First-principles data

| Crystal | Case | Functional | Computed smallest direct gap [eV] |
|---|---|---|---|
| molybdenum(IV) telluride | ultrathin sheet | HSE06@PBE | 1.640 |
| indium(II) telluride | ultrathin sheet, 2L, parallel orientation, Te eclipsing Te | DFT (PBEsol) | 1.259 |